Al2O3, recoiling Al atom, corundum structure, bonded to 6 O, 190-atom cell at 0 K, kicked along [1 -0.1 -0.9 0.02], 42° from pointing at a bonded neighbour, on a line that passes 0.5 Å from the Al atom 2.8 Å ahead
functional: r2SCAN molecular dynamics
maximum kinetic energy of any atom other than the PKA at a recoil energy of 11.9 eV: 1.9 eV
maximum kinetic energy of any atom other than the PKA at a recoil energy of 17.2 eV: 3.4 eV
maximum kinetic energy of any atom other than the PKA at a recoil energy of 20.6 eV: 4.5 eV
maximum kinetic energy of any atom other than the PKA at a recoil energy of 24.8 eV: 6.1 eV
maximum kinetic energy of any atom other than the PKA at a recoil energy of 29.7 eV: 8.2 eV
maximum kinetic energy of any atom other than the PKA at a recoil energy of 35.7 eV: 11.1 eV

silicon nitride (Si₃N₄), N primary knock-on atom (PKA), β-Si₃N₄ structure, PKA off the threefold axes with 3 Si neighbors, 182-atom supercell, 0 K, recoil toward one neighbor at ~3° to that bond axis, 3° from the direction to a bonded neighbor, 90° from the c axis, impact parameter 0.1 Å with the Si atom 1.7 Å ahead
functional: r2SCAN molecular dynamics
maximum kinetic energy of any atom other than the PKA at a recoil energy of 11.9 eV: 6.0 eV
maximum kinetic energy of any atom other than the PKA at a recoil energy of 14.3 eV: 7.7 eV
maximum kinetic energy of any atom other than the PKA at a recoil energy of 17.2 eV: 9.5 eV
maximum kinetic energy of any atom other than the PKA at a recoil energy of 20.6 eV: 12.0 eV
maximum kinetic energy of any atom other than the PKA at a recoil energy of 24.8 eV: 14.9 eV
maximum kinetic energy of any atom other than the PKA at a recoil energy of 29.7 eV: 18.4 eV

gallium arsenide (GaAs) (F4̄3m, No. 216), As primary knock-on atom (PKA), primary knock-on atom with 4 bonds to Ga, directed along [1 0.08 0.09], 55° from head-on with a bonded neighbor, aimed 1.5 Å wide of the Ga atom 4.5 Å ahead, 144-atom system at 0 K
functional: r2SCAN molecular dynamics
maximum kinetic energy of any atom other than the PKA at a recoil energy of 6.91 eV: 1.0 eV
maximum kinetic energy of any atom other than the PKA at a recoil energy of 8.29 eV: 2.0 eV
maximum kinetic energy of any atom other than the PKA at a recoil energy of 9.95 eV: 2.1 eV
maximum kinetic energy of any atom other than the PKA at a recoil energy of 11.9 eV: 2.2 eV
maximum kinetic energy of any atom other than the PKA at a recoil energy of 13.1 eV: 2.4 eV
maximum kinetic energy of any atom other than the PKA at a recoil energy of 14.3 eV: 1.0 eV

hafnium oxide (HfO₂), O primary knock-on atom (PKA), monoclinic baddeleyite structure, axes a < b < c, β = 99°, bonded to 3 Hf, 192-atom cell at 0 K, kicked along [0.79 -1 0.68], 33° from pointing at a bonded neighbour, on a line that passes 1.0 Å from the O atom 2.6 Å ahead
functional: r2SCAN molecular dynamics
maximum kinetic energy of any atom other than the PKA at a recoil energy of 29.7 eV: 5.2 eV

Ge1 Si1 (F4̄3m, No. 216), Ge primary knock-on atom (PKA), T = 0 K, N = 144 atoms, CN = 4 (Si), PKA direction [-0.08 -1 -0.75], 33° off the PKA→Si bond vector, impact parameter b = 0.6 Å to Ge 3.9 Å ahead
functional: r2SCAN molecular dynamics
maximum kinetic energy of any atom other than the PKA at a recoil energy of 6.91 eV: 1.7 eV
maximum kinetic energy of any atom other than the PKA at a recoil energy of 8.29 eV: 2.1 eV
maximum kinetic energy of any atom other than the PKA at a recoil energy of 9.95 eV: 2.5 eV
maximum kinetic energy of any atom other than the PKA at a recoil energy of 11.9 eV: 3.0 eV
maximum kinetic energy of any atom other than the PKA at a recoil energy of 14.3 eV: 3.5 eV
maximum kinetic energy of any atom other than the PKA at a recoil energy of 15.7 eV: 3.8 eV

silica (SiO₂), Si primary knock-on atom (PKA), α-quartz phase, primary knock-on atom with 4 bonds to O, 180 atoms, T = 0 K, initial velocity along [0.5 0.5 -1 -0.51] at 36° to one of its bond vectors, aimed 0.7 Å off the O atom 3.4 Å ahead
functional: r2SCAN molecular dynamics
maximum kinetic energy of any atom other than the PKA at a recoil energy of 39.1 eV: 9.1 eV
maximum kinetic energy of any atom other than the PKA at a recoil energy of 42.8 eV: 9.7 eV

silicon carbide (SiC) (P6₃mc, No. 186), Si primary knock-on atom (PKA), 4H stacking, struck atom on one of the non-equivalent sites with 4 C first neighbours, 0 K cell of 192 atoms, knocked approx. 3° off the direction opposite a bonded neighbour, 69° from a first-neighbour direction, polar angle 69° from c, C atom 3.2 Å ahead along the recoil line and 1.6 Å off it
functional: r2SCAN molecular dynamics
maximum kinetic energy of any atom other than the PKA at a recoil energy of 11.9 eV: 3.1 eV
maximum kinetic energy of any atom other than the PKA at a recoil energy of 14.3 eV: 4.0 eV
maximum kinetic energy of any atom other than the PKA at a recoil energy of 17.2 eV: 5.2 eV
maximum kinetic energy of any atom other than the PKA at a recoil energy of 20.6 eV: 7.1 eV
maximum kinetic energy of any atom other than the PKA at a recoil energy of 22.6 eV: 8.6 eV
maximum kinetic energy of any atom other than the PKA at a recoil energy of 24.8 eV: 1.6 eV

silicon (Si) (Fd3̄m, No. 227), Si primary knock-on atom (PKA), primary knock-on atom with 4 bonds to Si, directed along [-1 -0.32 -0.49], 54° from head-on with a bonded neighbor, aimed 0.6 Å wide of the Si atom 4.5 Å ahead, 144-atom system at 0 K
functional: r2SCAN molecular dynamics
maximum kinetic energy of any atom other than the PKA at a recoil energy of 6.91 eV: 2.5 eV
maximum kinetic energy of any atom other than the PKA at a recoil energy of 8.29 eV: 2.2 eV
maximum kinetic energy of any atom other than the PKA at a recoil energy of 9.95 eV: 2.2 eV
maximum kinetic energy of any atom other than the PKA at a recoil energy of 11.9 eV: 3.2 eV
maximum kinetic energy of any atom other than the PKA at a recoil energy of 14.3 eV: 2.7 eV
maximum kinetic energy of any atom other than the PKA at a recoil energy of 15.7 eV: 2.1 eV

AlN (P63mc), recoiling Al atom, wurtzite structure, bonded to 4 N, 192-atom cell at 0 K, kicked along [-0.51 0.89 -0.38 -1], 42° from pointing at a bonded neighbour, on a line that passes 0.5 Å from the N atom 4.3 Å ahead
functional: r2SCAN molecular dynamics
maximum kinetic energy of any atom other than the PKA at a recoil energy of 35.7 eV: 4.2 eV
maximum kinetic energy of any atom other than the PKA at a recoil energy of 42.8 eV: 4.9 eV
maximum kinetic energy of any atom other than the PKA at a recoil energy of 46.9 eV: 5.3 eV
maximum kinetic energy of any atom other than the PKA at a recoil energy of 51.4 eV: 5.6 eV

magnesium oxide (MgO) (Fm3̄m, No. 225), O primary knock-on atom (PKA), PKA bonded to 6 Mg, 184-atom supercell, T = 0 K, recoil about 3° off [111] and 53° from the direction to a bonded neighbor, impact parameter 0.2 Å with the Mg atom 3.6 Å ahead
functional: r2SCAN molecular dynamics
maximum kinetic energy of any atom other than the PKA at a recoil energy of 35.7 eV: 14.9 eV
maximum kinetic energy of any atom other than the PKA at a recoil energy of 42.8 eV: 21.0 eV
maximum kinetic energy of any atom other than the PKA at a recoil energy of 51.4 eV: 28.2 eV
maximum kinetic energy of any atom other than the PKA at a recoil energy of 61.6 eV: 36.4 eV
maximum kinetic energy of any atom other than the PKA at a recoil energy of 67.5 eV: 41.1 eV
maximum kinetic energy of any atom other than the PKA at a recoil energy of 74 eV: 46.2 eV

germanium (Ge) (Fd3̄m, No. 227), Ge primary knock-on atom (PKA), primary knock-on atom with 4 bonds to Ge, directed along [-1 -0.52 -0.09], 43° from head-on with a bonded neighbor, aimed 1.2 Å wide of the Ge atom 3.8 Å ahead, 144-atom system at 0 K
functional: r2SCAN molecular dynamics
maximum kinetic energy of any atom other than the PKA at a recoil energy of 17.2 eV: 3.1 eV